Calculated properties

[DFT-r2SCAN] Ag8Zn3Sc4TiF28 in Pm: calculated bandgap = 0.29 eV
[DFT-PBEsol] Ti₂SiC MAX phase(10-11) surface: surface energy = 2.42 J m⁻²
[DFT-r2SCAN] Gd₈Al₇SbO₂₄ in P-1: shear modulus = 87 GPa, E-modulus = 227 GPa
[DFT-PBEsol] Hf4CN in I41md: enthalpy of formation = -1.01 eV atom⁻¹
[DFT-r2SCAN] CdBeSi₂N₄ in I-4: shear modulus = 118 GPa, E-modulus = 297 GPa
[DFT-r2SCAN] MgTaN₂ in I4₁/amd, neutral missing Mg atom, Mg-rich conditions: formation enthalpy = 1.61 eV
[DFT-r2SCAN] Ni2Si in Pnma, (210) surface: ΔE_ads of undissociated H₂O at the r²SCAN level = -0.44 eV
[DFT-r2SCAN] HgBeSi2N4 in I-4, (121) surface (remark: may be polar): surface energy = 1.78 J m⁻²
[DFT-r2SCAN] RbBaTaS₄ in Pnma: enthalpy of formation = -1.74 eV atom⁻¹
[DFT-r2SCAN] Zr₂Ir in I4/mcm: elongation of the crystal's equilibrium form = 1.06, flatness of the equilibrium crystal habit = 1, Wulff area fraction of the main facet family = 35.3 %, Wulff-averaged surface energy = 1.91 J m⁻², ΔEf (5 nm particle) = -0.432 eV atom⁻¹, Wulff crystal sphericity = 0.97
[DFT-r2SCAN] Ba₃Ag₄Sn₄(114) surface in Immm, slab: large: r2SCAN-calculated sulfur adsorption energy ΔE_S = -1.59 eV
[HSE06 with spin-orbit coupling where it matters, at 300 K] AgZnInSe₃ in Cm: HSE06 hole DOS mass = 1.68 m₀
[DFT-r2SCAN] LuU₂O₂Se₃ in I4/mmm (remark: the magnetic order is undecided): maximum on-site magnetic moment = 2.09 Bohr magnetons, magnetic polarization J = 0.34 T, abs(P(EF)) = 94 %
[r2SCAN+rVV10] BaSe₂S in P-42₁m: shear modulus = 22 GPa, E-modulus = 54 GPa
[r2SCAN+rVV10] scheelite SrWO₄ in I4₁/a: elongation of the crystal's equilibrium form = 1, flatness of the equilibrium crystal habit = 1.156, Wulff area fraction of the main facet family = 37 %, Wulff-averaged surface energy = 0.79 J m⁻², ΔEf (5 nm particle) = -2.832 eV atom⁻¹, Wulff crystal sphericity = 0.94
[r2SCANh] Ag₄In₃Sb(SeO₄)₈ in C2/m: calculated bandgap = 2.62 eV